{"compound": "Al7As2Sb5", "space_group": "R3m", "system": "Pb substituting for Al (site 3 of 7), 1 in 21", "method": "DFT-r2SCAN", "lattice parameter a [Å]": 4.303, "c [Å]": 73.40, "mean dopant–neighbour distance over the 4 closest atoms [Å]": 2.883, "volume change per atom [%]": 1.831}
{"compound": "Ga₃N₂P", "space_group": "R3, rhombohedral", "method": "GW (G0W0@HSE06)", "calculated maximum gap around the Fermi energy [eV]": 1.335, "calculated energy gap between occupied and unoccupied states [eV]": 1.335}
{"compound": "InAl3P4", "space_group": "Cm", "system": "(010) surface, 9.8 Å film", "method": "PBEsol+D3(BJ)", "ionisation energy [eV]": 5.60}
{"compound": "Bi₂TeSeS", "space_group": "C2/m, monoclinic", "method": "PET-MAD-S 1.6+D3(BJ) (machine-learned potential)", "bulk modulus [GPa]": 28}
{"compound": "Cr2RhN", "space_group": "R3m", "system": "(11-20) surface, 4.0 Å film", "method": "DFT-r2SCAN", "mean nearest-neighbor separation [Å]": 1.998, "distance between the top and bottom atomic planes of the slab [Å]": 3.074, "min. internuclear distance [Å]": 1.847}
{"compound": "CsRbMg₄Hg₄As₆", "space_group": "Fmmm, orthorhombic", "method": "DFT-r2SCAN", "electron band mass [m₀]": 0.06}
{"compound": "ZrTi₂V₂N₅", "space_group": "I4/mmm, tetragonal", "method": "OFR2", "remark": "doubtful: it includes the strain energy of another functional's geometry", "ΔEf [eV atom⁻¹]": -1.62}
{"compound": "La2Pd6SnGe", "space_group": "C2/m", "method": "DFT-r2SCAN", "DOS within ~0.4 eV of EF [states/eV per atom]": 0.478, "Hill shear modulus [GPa]": 29.43, "isotropic Young's modulus in the Voigt–Reuss–Hill (VRH) scheme [GPa]": 79.76, "highest phonon frequency at q = 0 for the cell used in the calculation [cm^-1]": 280.4, "excess enthalpy over a mechanical mixture of Imma LaPd₃Ge and Imma LaPd₃Sn [meV/atom]": -1.814, "Poisson's ratio νH in the Hill approximation": 0.355}
{"compound": "Sc2Ga2AlN5", "space_group": "R3m", "system": "neutral F interstitial, 40-atom cell", "method": "DFT-HSE06", "calculated energy gap between occupied and unoccupied states [eV]": 0.000}
{"compound": "RbKZnGe", "space_group": "Amm2, orthorhombic", "system": "neutral K self-interstitial, supercell size: 32 atoms", "method": "DFT-r2SCAN", "remark": "doubtful", "total magnetic moment per cell [μ_B]": 0.237, "highest spin moment of any atom [μ_B]": 0.013}
{"compound": "La₉ScSn₂", "space_group": "P4/mmm, tetragonal", "system": "Ga substituting for Sn, 1 in every 4 substituted", "method": "DFT-r2SCAN", "lattice parameter a [Å]": 5.043, "c [Å]": 15.30, "mean dopant–neighbour distance over the 12 closest atoms [Å]": 3.535, "volume change per atom [%]": -1.025}
{"compound": "PtIn5", "space_group": "C2/m", "system": "Tl substituting for In (site 3 of 4), 1 in 20", "method": "vdW-DF-C09", "remark": "doubtful", "DOS within ~0.4 eV of EF [states/eV per atom]": 0.263}